Computed values

At the r2SCAN+rVV10 level, C8HN4O2Rb(0 0 1) (P21/c, No. 14) (outermost layer N, subsurface C) shows a displacement of surface nitrogen atoms away from the middle of the slab of -0.22 Å.
At the r2SCAN+rVV10 with HSE06 band edges level, a Te antisite on the Hg site in ordered Hg0.25Cd0.75Te (P-43m, No. 215) (optimal growth conditions for forming the defect) shows a formation energy for E_F in the middle of the band gap of 1.51 eV.
According to r²SCAN, a dilute Hf solute in SrCu4Sn2 (I4/mcm) (remark: it replaces Sr; with a chemical potential of -1.68 eV for the replaced atom) has an impurity solution energy relative to its pure element of 0.69 eV.
At the r²SCAN level, TaNbC(0001) (P3m1, No. 156) (outermost layer Nb, subsurface C) shows a vacuum work function of 4.62 eV.
At the HSE level, Si on Hf's site next to interstitial H in monoclinic HfO2 (P21/c) shows a metastable (+/0) charge transition level above the VBM of 4.55 eV, a metastable (+/0) charge transition level below the CBM of 1.14 eV, a metastable (0/-) charge transition level above the VBM of 2.38 eV and a metastable (0/-) charge transition level below the CBM of 3.31 eV.
According to r2SCAN+rVV10, CsFe2Se3(1 3 0) (Cmcm, No. 63) (outermost layer Se, subsurface Se, from the bulk band edges) has an electron affinity χ of 3.99 eV.
At the r²SCAN level, Ba4RhO6(10-11) (R-3c, No. 167) (outermost layer Ba, subsurface 2 O, from the bulk band edges) shows an IP of 3.12 eV.
According to HSE, Ba9La2S12(1 3 -3) (C2/m, No. 12) (outermost layer 2 S, subsurface Ba9La2S8, from the bulk band edges) has an IP of 5.15 eV.
According to HSE, Ti replacing Al in BaAl2(P2O7)2 (P-1, No. 2) has a (+/0) charge transition level above the VBM of 3.47 eV, a (+/0) charge transition level below the CBM of 4.00 eV, a (0/-) charge transition level above the VBM of 6.28 eV, a (0/-) charge transition level below the CBM of 1.20 eV, a (-/2-) charge transition level above the VBM of 7.36 eV and a (-/2-) charge transition level below the CBM of 0.11 eV.
At the r2SCAN+U level, a random alloy of Ni0.75Cr0.25O (Fm-3m) (remark: The cell didn't keep the structure that is given, since it was strained by 4%, so its values are those of a distorted form) shows a V/N of 9.6 Å³ per atom.
At the r2SCAN with HSE06 band edges level, Si replacing As in Cd3(AsO4)2 (P21/c, No. 14) (Wyckoff position 4e at (0.08, 0.64, 0.89)) (remark: further charges may be stable) shows a (0/-) charge transition level above the VBM of 1.64 eV and a (0/-) charge transition level below the CBM of 1.86 eV.
According to r²SCAN, the (0001) surface of DyOs2 (P63/mmc) (ending in Dy over 3 Os) has a vacuum work function of 1.90 eV.
According to DD-RSH-CAM, Li on Cd's site in CdInPS (R3m) (remark: further charges may be stable) has a (0/-) charge transition level above the VBM of 0.29 eV and a (0/-) charge transition level below the CBM of 1.50 eV.
According to r²SCAN, a configurationally random alloy of V0.25Lu0.75B2 (P6/mmm, No. 191) has a heat of formation of -0.73 eV/atom.
According to r2SCAN+rVV10 with HSE06 band edges, Te vacancy in Cu2Ga2Te3S (C2) (site 2a at 0 0.73 0, in the growth that favours it most) (remark: further charges may be stable) has a defect formation energy of the +2 charge state for E_F at the valence band edge of 1.81 eV, a defect formation energy of the +1 charge state for E_F at the valence band edge of 2.55 eV, a defect formation energy of the 0 charge state for E_F at the valence band edge of 2.04 eV and a defect formation energy of the -2 charge state for E_F at the valence band edge of 4.08 eV.
According to DD-RSH-CAM, Ag on Zr's site in monoclinic ZrO2 (P21/c) has a ZPL energy for hole capture by the -3 charge state of 3.24 eV, a Franck–Condon relaxation energy on hole trapping by the -3 charge state of 1.17 eV, an average phonon energy ⟨ħω⟩ for hole trapping at a defect of charge -3 of 59 meV, a lower bound on the electron–phonon coupling strength (Huang–Rhys S) for hole capture at defect charge -3 of 19.6, a classical hole capture barrier from the configuration coordinate diagram (initial charge -3) of 0.92 eV and a photoluminescence peak energy for radiative recombination of a valence-band hole with the defect in charge state -3 of 2.07 eV.
At the HSE level, Cl hopping between interstitial positions in GaN (P63mc, No. 186) (wurtzite, 1- charge state) shows a barrier to migration along the (0 0 1) plane of 1.11 eV.
According to r²SCAN, the (10-12) surface of LaScCu2Si2 (P-3m1) (ending in Si over Cu) has a displacement of surface silicon atoms away from the middle of the slab of -0.18 Å.
According to HSE06 on a learned potential's paths, V_{Li} migration in LiTa3O8 (C2/c, No. 15) (ion charge: 1, path: the easiest) has an activation barrier for hopping of 1.05 eV.
At the r²SCAN level, Ba3Y2O6(1 0 3) (I4/mmm, No. 139) (outermost layer Ba, subsurface 2 O) shows an energy of occupied surface states above the valence band maximum of 0.23 eV, an E_CBM − E_SS (lowest unoccupied surface state) of 0.77 eV and an average surface stress (f_xx + f_yy)/2 (positive in tension) of 0.1 N/m.
According to DD-RSH-CAM, a F antisite on the N site in NH4CsF2 (Pnma, No. 62) (remark: further charges may be stable) has a (2+/0) charge transition level above the VBM of 7.37 eV and a (2+/0) charge transition level below the CBM of 4.18 eV.
At the r2SCAN with HSE06 band edges level, C replacing O in CaO2 (C2/c, No. 15) (remark: further charges may be stable) shows a (2+/0) charge transition level above the VBM of 1.59 eV and a (2+/0) charge transition level below the CBM of 3.72 eV.
At the r²SCAN level, ThCr2Si2-type PuCo2Si2(0 0 1) (outermost layer Si, subsurface 2 Co) shows a vacuum work function of 4.63 eV.
At the r²SCAN level, Mn2CoAl(1 1 0) (F-43m, No. 216) (outermost layer Mn2CoAl, subsurface Mn2CoAl) shows a μ_loc (topmost Mn atoms) of 3.71 μB and a μ_loc (topmost Co atoms) of 1.52 μB.